Simulation summary

compound, space group, case, theory, remark, result, expt.
Ba1 O6 Sn1 Sr1 Ti1, Pmmm, -, MACE-MPA-0 (machine-learned potential), -, Hill-averaged shear modulus GH 88.21 GPa; Young's modulus (Voigt–Reuss–Hill average) 220.9 GPa; highest Γ-point phonon frequency of the simulation cell 705.4 cm^-1, -
SnO2 (tin oxide), Pbca, "(010) slab, 14.5 Å thick film", PBE+D3, doubtful: it includes the strain energy of another functional's geometry, surface energy 1.6 J/m^2, -
B2 FeRh, -, "(110) slab, 10.5 Å thick film", RPBE, -, work function 4.5 eV, -
ordered NiGe0.5Si0.5, P21/m, "(001) slab, 17.3 Å thick film", GGA-PBE, -, work function 4.4 eV, -
Cr1 I1 P1, R3m, "freestanding sheet, 1-layer slab", rev-vdW-DF2, -, formation energy 0.1 eV/atom, -
ordered Al0.125In0.125Ga0.75P0.25As0.75, Cm, -, PW91, doubtful: it includes the strain energy of another functional's geometry, formation energy -0.3 eV/atom, -
Zr4Ti4N5, P-4m2, "C substituting for N (next to 2 Ti and 4 Zr), 20% C", LDA (VWN), -, average DOS within approximately ±0.4 eV of the Fermi level 0.591 states/eV per atom, -
rhombohedral BiFeO3, R3c, -, GGA-PBE, -, maximum spin magnetic moment on a single atom 3.703 μ_B, "ordered moment = 3.75 μB (R3c, for Fe)"